{"compound": "SiOCH model surface of methylated a-SiO₂ (2.8 Si-CH₃/nm², 1.4 OH/nm²)", "system": "reaction [C4H9O3P]H* + Hf(NMe2)4 → [C4H9O3P]Hf(NMe2)3* + HNMe2 (Hf(NMe2)4 = tetrakis(dimethylamido)hafnium) at a full inhibitor layer of butylphosphonic acid (bound by BuPO3H2 + OH* → PC4H10O3* + H2O; 0.7 per nm²), 1.45 nm² cell", "method": "r2SCAN+rVV10", "remark": "not checked against measurements; from a constrained structure, not a true saddle; one patch of a glass that a learned potential made; the slab may have a lower form", "transition-state energy (relative to the separated reactants) [eV]": -1.03}